Simulation summary

product complex (PC) for the ligand exchange MoO2(CH3)Cl(g) + Al(CH3)3(g) → MoO2(CH3)2(g) + Al(CH3)2Cl(g), multiplicity = 1 | ωB97X-D3(BJ) | Mo-Cl distance (bond that the reaction breaks) 2.68 Å | Mo-Cl Mayer bond order (bond that the reaction breaks) 0.52 | Al-C distance (bond that the reaction breaks) 4.03 Å | Al-C Mayer bond order (bond that the reaction breaks) 0.00 | Mo-C distance (bond that the reaction forms) 2.09 Å | Mo-C Mayer bond order (bond that the reaction forms) 1.14
product complex of the gas-phase ligand exchange Mo((CH3)3CN)2Cl2 + Al(CH3)3 → Mo((CH3)3CN)2(CH3)Cl + Al(CH3)2Cl, multiplicity = 1 | ωB97X-D3(BJ) | Mo-Cl distance (bond that the reaction breaks) 2.61 Å | Mo-Cl Mayer bond order (bond that the reaction breaks) 0.54 | Al-C distance (bond that the reaction breaks) 3.81 Å | Al-C Mayer bond order (bond that the reaction breaks) 0.00 | Mo-C distance (bond that the reaction forms) 2.13 Å | Mo-C Mayer bond order (bond that the reaction forms) 1.16